DFT results

cubic PdOsSc2 (Fm-3m); G0W0@HSE06 with spin-orbit coupling; E_inv (G0W0, negative for inverted bands): -0.31 eV; energy margin of the topological classification (G0W0): 0.31 eV